With DFT-r2SCAN, we obtain for neutral antisite iridium on the titanium sublattice in IrO4Ti (Pmn21, No. 31) (48 atoms per supercell) an average displacement of first-nearest-neighbor atoms away from the defect site of 0.031 Å and a largest displacement magnitude among host-lattice atoms of 0.060 Å.

With DFT-HSE06, we obtain for Mg4OSe3 (Pm-3m, No. 221) (remark: doubtful: the cell and its end members may not have kept one structure) an enthalpy of mixing ΔH_mix from the Fm-3m end members MgO and MgSe of 369.6 meV/atom.

With DFT-HSE06, we obtain for a (100) slab of PSiTa (P4/nmm, No. 129) (10.2-Å-thick slab) an electron work function of 4.60 eV.

With DFT-PBEsol, we obtain for NTiZr (Pmn21, No. 31) a density of states N(E) averaged over approximately E_F ± 0.4 eV of 0.550 states/eV per atom.